Calculated properties

Zr4CoPt(100) slab (space group I422), 6.5 Å film; hybrid DFT (HSE06) (remark: doubtful: it includes the strain energy of another functional's geometry); surface formation energy: 1.9 J m-2
NiB (space group Cmcm), (001) surface, 7.4 Å film; DFT (r2SCAN); surface formation energy: 2.7 J m-2